Task: estimate the r2SCAN result for MnNb2O6 [P2_1/c, No. 14].
Answer: bulk modulus 101 GPa

Task: estimate the a learned potential, harmonic, on a structure that the potential relaxed and DFT didn't result for Ni3Al5S [R-3m].
Answer: lowest optical phonon at Γ (negative if imaginary) by a learned potential 22 cm⁻¹, highest phonon at Γ without the LO shift by a learned potential 511 cm⁻¹, lowest phonon among the waves that double the cell (negative if imaginary) by a learned potential -54 cm⁻¹, most imaginary phonon (negative, or 0 if there is none) by a learned potential -54 cm⁻¹ and top of the phonon spectrum by a learned potential 511 cm⁻¹

Task: estimate the r2SCAN+rVV10 result for the (10-1) surface of K2Sr14Ge3Te9 [P2].
Answer: surface energy 0.6 J/m²

Q: What does r2SCAN+U give for Sr8CoMn7Se8O48 [P312, No. 149] (remark: the magnetic order is undecided)?
A: The net moment is 0.1 μB per atom.

Task: estimate the r2SCAN result for the CsRh3O6(110) surface [P-4, No. 81].
Answer: surface energy 0.6 J/m²

Q: What does LDA give for CaHf15C8N8 [Pm, No. 6]?
A: The calculated band gap is 0.0 eV.

Task: estimate the EOM-CCSD result for MgO.
Answer: mean energy of the F centre's absorption band by EOM-CCSD 5.72 eV, photon energy of the lowest part of the F centre's band by EOM-CCSD 5.72 eV and splitting of the F centre's band by EOM-CCSD 0.00 eV

Q: What does RPBE give for the (10-1) surface of monoclinic MoO2 [P21/c]?
A: The adsorption energy of H by RPBE is 0.03 eV.

Task: estimate the r2SCAN result for RhSnF7 [Pnna].
Answer: adsorption energy of CO by the try's functional -2.63 eV and length of the adsorbed CO's bond 1.127 Å

Q: What does r2SCAN give for ThSiS4 [I-42d, No. 122]?
A: The volume is 24 Å³ per atom.

When Y2O3 (Ia-3) is measured, the density is 5.055 g/cm³ (single crystal, 207 K).
Q: What does r2SCAN give for hexagonal Y2O3 [P-3m1, No. 164]?
A: The density is 5.55 g/cm³ and the energy above competing phases is 55 meV/atom.

Task: estimate the r2SCAN result for the MgHf2O5(110) surface [Cmcm, No. 63].
Answer: ionization potential 6.8 eV

Task: estimate the r2SCAN result for AgBi16Zr15O56 [P1].
Answer: density 7.27 g/cm³, energy above competing phases 34 meV/atom and cohesive energy 5.70 eV/atom

Q: What does r2SCAN give for B2AsP [P3m1, No. 156]?
A: The volume is 13 Å³ per atom.

Task: estimate the r2SCAN+U+rVV10 result for ferripyrophyllite (FeSi2O5(OH)) [P-1, No. 2].
Answer: calculated least direct gap 3.36 eV

Task: estimate the r2SCAN result for Bi4Sc3InO16 [P2].
Answer: bulk modulus 150 GPa

As measured, SrNb2O6 (P21/c) has a density of 5.11 g/cm³ (monoclinic, 298 K).
Task: estimate the r2SCAN result for monoclinic SrNb2O6.
Answer: density 5.14 g/cm³, energy above competing phases -32 meV/atom and cohesive energy 6.65 eV/atom

Q: What does r2SCAN+rVV10 give for CoGa2S4 [I-4]?
A: The energy of formation is -0.7 eV per atom.

Task: estimate the r2SCAN result for Ca2AcPI4 [P3m1, No. 156].
Answer: energy of formation -1.8 eV per atom

Q: What does r2SCAN+rVV10 give for ZnTcO3F3 [R3, No. 146]?
A: The shear modulus is 36 GPa and the Young's modulus is 83 GPa.

Q: What does r2SCAN give for Ti3TaO2 [Cmcm, No. 63]?
A: The energy of formation is -1.8 eV per atom.

Task: estimate the r2SCAN result for CaCoRuSi2 [P4/nmm, No. 129] (remark: the magnetic order is undecided).
Answer: largest atomic moment 0.63 μB, magnetisation 0.00 T, size of the spin polarisation at Fermi level 0.00 % and lead of parallel spins over the best other order -3 meV per magnetic atom

Task: estimate the r2SCAN+rVV10 result for Mg2ZnO3 [Immm, No. 71].
Answer: net moment 0.0 μB per atom

Q: What does r2SCAN give for the Cs2NaBiO3(111) surface [P2_13, No. 198] (remark: may be polar)?
A: The surface energy is 0.3 J/m².